DFT results

antipolar o-HfO2 (Pbca) with 6.25% Gd cation substitution compensated by 1.56% vacancies on the O sublattice, Hf30Gd2O63 SQS supercell, one configuration, matched to the polar phase's (001) plane at -2% biaxial strain, own lowest-energy orientation by r2SCAN+rVV10 => volume per cation site 33.36 Å³, mean in-plane stress (positive if tensile) -0.4 GPa
cleavage of the Ga–P bond by HCl in water for the GaCl2(H2O)-PH2 cluster model of GaP, 3 additional explicit water molecules, 1 M preassociated etchant, incoming ligand binds to the metal first by LC-ωPBE-D3(BJ)/SMD//B3LYP-D4 (remark: this method missed its lab check; includes the metal's uptake of water; the metal may hold too few waters) => Gibbs energy of the first intermediate relative to the separated reactants (with the bond whole and no new group other than water on the metal, 25 °C) -13.9 kJ/mol
reaction Si3H8* → SiH3SiH2SiH2* + H* on Si-terminated IrSi(011) (axes b < a < c) precovered with 2.5 CH2CHCH2 per nm², surface cell area 1.57 nm² by harmonic transition-state theory on optB88-vdW//rev-vdW-DF2 (remark: the same calculation in rev-vdW-DF2 missed its lab check on clean surfaces' barriers; it may split as it lands; the saddle has no imaginary mode on a rigid slab; the layer rearranges into a higher form than its reference, and a lower one may exist; the saddle is mainly another motion than the bond's breaking) => log10 of the forward rate constant in s⁻¹ (200 °C) 7.9, log10 of the forward rate constant in s⁻¹ (300 °C) 8.7, log10 of the forward rate constant in s⁻¹ (400 °C) 9.2
substrate-free HfO2 film with a thickness of 6 cation layers, cut parallel to the (100) plane of the polar Pca21 crystal, bulk P along [001], NH3 surface density of 2 per 25 Å² on each of the two faces by r2SCAN+rVV10 (remark: not checked against measurements; the bare film is only metastable; it may have no barrier to the lower form; sensitive to the arrangement of H; only metastable) => change in ionisation energy from the bare film (from the bulk band edge, mean of both faces) -3.77 eV
aluminium nitride (AlN), vacancy–Sc complex (V_N–Sc_Al), charge -2, spin 1/2, about C1 symmetry, nucleus: Al with 4 N at 1.85 to 1.90 Å, 5.28 Å from the atom with the most spin by hybrid DFT (HSE06) => quadrupole coupling eQVzz/h of ²⁷Al -3.60 MHz, field-gradient asymmetry η 0.57, net spin on the atom (in its Voronoi cell) 0.009 electrons, net s spin on the atom (in its PAW sphere) 0.003 electrons, net p spin on the atom (in its PAW sphere) 0.003 electrons, net d spin on the atom (in its PAW sphere) 0.001 electrons
ionization of [Co(H3SiO4)(H2O)5]²⁺ in water to H⁺ and the conjugate base [Co(H3SiO4)(OH)(H2O)4]⁺, ligand, in any protonation state: silicate by r2SCAN-D4/SMD//B3LYP-D4 with 12 explicit outer waters (remark: the same calculation in ωB97M-V/SMD missed its lab check; the method's mean absolute error on like measurements is 2.6 log units) => pKa at 25 °C 3.0
amorphous In-Zn-O with In:Zn = 1:3, Zn atom (bonded to 3 O; to 4 O without the defect; 3.53 Å from the defect) at interstitial H (charge -1; as H on metal; nearest metals Zn at 1.6 Å, Zn at 1.7 Å, Zn at 2.8 Å, Zn at 3.1 Å and Zn at 3.2 Å) by LAK on r2SCAN geometries (remark: such values missed their lab check; a learned potential made the glass; usually not the lowest form at this charge; includes a lasting rearrangement of the glass) => quadrupole coupling C_Q of ⁶⁷Zn 56.3 MHz
Rh atom inserted into amorphous W39Si23N38, initial guess: largest voids, structure relaxed, mean across sites by DFT (r2SCAN) (remark: not checked against measurements; a learned potential made the glass; an estimate, as the glass settled further at some sites; the glass settled further at some sites) => solution energy (against bulk Rh) -0.12 eV